{"formula": "Ta2VO6", "sg": "P42/mnm", "xc": "DFT (r2SCAN)", "bulk modulus [GPa]": 209}
{"formula": "Sc4Bi3Se", "sg": "P4/mmm, #123", "xc": "r2SCAN+rVV10", "bulk modulus [GPa]": 70}
{"formula": "pyrochlore neodymium dititanate", "xc": "DFT (r2SCAN)", "bulk modulus [GPa]": 198}
{"formula": "Mg3HgO4", "sg": "Cm, #8", "xc": "DFT (r2SCAN)", "bulk modulus [GPa]": 110}
{"formula": "V3W", "sg": "Fm-3m, #225", "xc": "DFT (r2SCAN)", "bulk modulus [GPa]": 189}
{"formula": "TbScGe", "sg": "I4/mmm, #139", "xc": "DFT (r2SCAN)", "bulk modulus [GPa]": 76}
{"formula": "chalcopyrite cadmium tin arsenide", "xc": "DFT (r2SCAN)", "bulk modulus [GPa]": 55}
{"formula": "kesterite Cu2ZnGeTe4", "xc": "DFT (r2SCAN)", "bulk modulus [GPa]": 54}